## the reaction AlH3(N(CH3)3)* → AlH3* + N(CH3)3* on Al-terminated RuAl(100) precovered with 13.0 F per nm², 1.07 nm² cell
r²SCAN+rVV10//rev-vdW-DF2 results
remark: the same calculation in rev-vdW-DF2 missed its lab check on clean surfaces' barriers; the layer rearranges into a higher form than its reference, and a lower one may exist; an adsorbed state may be short-lived; the surface itself rearranges; only an estimate, as no saddle converged
transition-state energy relative to the adsorbed reactant: 1.43 eV

## corundum (aluminum(III) oxide), Ga-Mg pair (GaAl–MgAl), charge +2, spin 3/2, about C1 symmetry
DD-PBE0 on HSE06 geometries results
integrated spin density summed over all Al sites: -0.06 electrons
integrated spin density summed over all Ga sites: 0.00 electrons
integrated spin density summed over all Mg sites: 0.00 electrons
integrated spin density summed over all O sites: 3.06 electrons

## α-cristobalite SiO2(101) with 4.9 NH2 per nm², etch step (*O)2SiF2 + H2O(g) → (*O)SiF2(OH) + *OH (H2O breaking the Si-O back bond; once the site has reacted with 1 HF), 1.63 nm² cell
RPBE//r²SCAN+rVV10 results
remark: r2SCAN+rVV10 missed its lab check on barriers; the surface is metastable, as it has a lower form
activation barrier relative to the adsorbed reactants: 1.47 eV
transition-state energy relative to the separated reactants: 1.39 eV
ΔE‡_rev: 0.79 eV

## β-Si3N4(0001) with 6.0 NH2 and 6.0 NH per nm², band of the bend of CH bonded to two C (the 7th highest in wavenumber of 9 such; one mode per cell) at the reacting site after the step N-H* + SiPh(OMe)3 → N-SiPh(OMe)2* + MeOH, 1.5 nm² cell
r²SCAN+rVV10 results
remark: such values missed their lab check in r2SCAN+rVV10; the product may have lower forms
harmonic wavenumber: 867 cm⁻¹
harmonic wavenumber with deuterium substituted for hydrogen: 676 cm⁻¹

## the reaction HI* → H* + I* on Si-terminated ZrSi2(021) (axes c < a < b)
harmonic transition-state theory on RPBE//rev-vdW-DF2 results
remark: the saddle is mainly another motion than the bond's breaking
lg(k_fwd/s⁻¹) at 200 °C: 11.0
lg(k_fwd/s⁻¹) at 300 °C: 11.3
lg(k_fwd/s⁻¹) at 400 °C: 11.6
log10 of the reverse rate coefficient in s⁻¹ per surface site at 300 °C, for unit coverages of the reacting species: -4.0
log₁₀ of the surface reaction probability per collision from the gas phase at 300 °C: -4.1

## amorphous indium gallium zinc oxide with an atomic ratio of In:Ga:Zn = 3:1:1, In atom (bonded to 6 O at 2.08 to 2.61 Å), defect-free, quenched sample 7
r2SCAN results
remark: such values missed their lab check, which had only other elements; a learned potential made the glass
C_Q(¹¹⁵In): 279 MHz
quadrupole asymmetry parameter η: 0.88

## initially bare rutile GeO2(110), after adsorbing 0.9 HBr per nm², 1.07 nm² cell
RPBE//r²SCAN+rVV10 results
remark: sensitive to the slab's thickness
vacuum level shift relative to the unmodified surface, referenced to the electrostatic potential deep in the slab: -0.11 eV

## hafnon (hafnium(IV) silicate), Pd on the Si site (PdSi)
HSE06 results
remark: less sure for a partly filled d or f shell; the host's gap may be too narrow
trap level Et − Ev (+/0): 1.10 eV
trap depth Ec − Et (+/0): 6.14 eV
trap level Et − Ev (0/-): 2.34 eV
trap depth Ec − Et (0/-): 4.90 eV
trap level Et − Ev (-/2-): 3.68 eV
trap depth Ec − Et (-/2-): 3.56 eV

## halite-type AlN with dysprosium replacing 25% of the host cations, stress-free, one quasi-random Al36Dy12N48 cell
HSE06 on r²SCAN+rVV10 geometries results
remark: this method missed its lab check; 4f levels left out
theoretical E_gap (counting any defect levels): 3.02 eV

## cubic lanthanum sesquioxide in Ia-3, Al in an interstitial position (Al(i))
DD-RSH-CAM results
remark: this charge state isn't settled
nearest-neighbour Al–O distance, charge state +3: 1.75 Å
nearest-neighbour Al–O distance, charge state +1: 1.79 Å

## SiH3* on Si-terminated NiSi2(111) precovered by CH2CHCH2* at 5.2 nm⁻², 1.15 nm² cell
rev-vdW-DF2 results
remark: the surface itself rearranges; the layer has a lower arrangement that the search missed; the search may have missed a lower arrangement of the layer
net Bader charge of the adsorbate: -0.03 e
work function change upon adsorption, ΔΦ: 0.08 eV
harmonic ν_max of the adsorbate: 2190 cm⁻¹

## rhodium (100) surface, bare before adsorption, with 0.9 × 10¹⁴ Br atoms/cm² adsorbed, 1.15 nm² cell
r²SCAN+rVV10 results
remark: from a provisional projection; its electronic state is in doubt
⟨ICOHP⟩ of intact Rh–Rh back bonds, before modification, surface Rh sites taking up 1 added Br: -1.33 eV
⟨ICOHP⟩ of intact Rh–Rh backbonds, after modification, surface Rh with 1 added Br: -1.24 eV

## gas-phase adduct of RhF6 with CH3CH2OH preceding protonolysis to Rh(CH3CH2O)F5 and HF, quartet
PBE0-D3(BJ)//ωB97X-D3(BJ) results
remark: not checked against measurements
relative enthalpy ΔH at 298 K (isolated reactants taken as zero): -136.6 kJ/mol

## Si(001)(2×1)-H, band of the Si-B stretch of BH2 bonded to two Si (mixed with the wag of BH2 bonded to two Si; the higher in wavenumber of 2 such; one mode per cell) at the reacting site after the step BH3(g) + H* → BH2* + H2(g) (at a surface Si atom), 2.4 nm² cell
PBEsol results
remark: other bonds also changed, which the equation doesn't show; the product may have lower forms
harmonic wavenumber: 650 cm⁻¹

## the reaction Al(C2H5)2(Cp)* → Al(C2H5)2* + (Cp)* on Al/Rh-terminated RhAl(110)
r²SCAN+rVV10//rev-vdW-DF2 results
remark: the same calculation in rev-vdW-DF2 missed its lab check; an adsorbate's ring lies on the surface, and has nearly left its metal
transition-state energy relative to the adsorbed reactant: 0.74 eV

## cubic ZnS (F-43m) with I on 6.25% of the S sites (1.6×10²¹ cm⁻³), periodic array of neutral dopants, at the undoped r2SCAN lattice, no spin-orbit coupling
LAK on r²SCAN geometries results
remark: not checked against measurements
number of conduction-band electrons per donor: 1